| formula | symmetry | system | theory | remark | result |
|---|---|---|---|---|---|
| hafnium silicide Hf2Si | I4/mcm, no. 140 | 0.2 atomic percent excess hafnium | r²SCAN + transition-state theory with r²SCAN vibrations | this method missed its lab check on diffusion in compounds; a lower path may exist | Arrhenius activation energy at 300 °C of the net-transport (not tracer) diffusivity of Hf (along c) 2.57 eV; log10 of the net-transport (not tracer) diffusivity of Hf in cm²/s at 100 °C (along c) -38.1; log10 of the net-transport (not tracer) diffusivity of Hf in cm²/s at 300 °C (along c) -26.0; log10 of the net-transport (not tracer) diffusivity of Hf in cm²/s at 400 °C (along c) -22.6; prefactor of the net-transport (not tracer) diffusivity of Hf (along c) 0.0004 cm²/s; activation volume of the net-transport (not tracer) diffusivity of Hf (along c) 0.32 atomic volumes |
| HfSi2 | Cmcm | stoichiometric crystal | RPBE + transition-state theory with r²SCAN vibrations | the same calculation in r2SCAN missed its lab check on diffusion in compounds; a lower path may exist | Arrhenius activation energy at 300 °C of the net-transport (not tracer) diffusivity of Hf (along c) 3.47 eV; log10 of the net-transport (not tracer) diffusivity of Hf in cm²/s at 100 °C (along c) -47.7; log10 of the net-transport (not tracer) diffusivity of Hf in cm²/s at 300 °C (along c) -31.4; log10 of the net-transport (not tracer) diffusivity of Hf in cm²/s at 400 °C (along c) -26.9 |